MgCd2GeTe4 (I-4), (110) surface by r²SCAN => surface formation energy 0.22 J/m2